According to DFT (PBEsol), tetragonal IrGaO$_{4}$ (I4$_{1}$md, #109) has a calculated E$_{g}$ of 0.00 eV.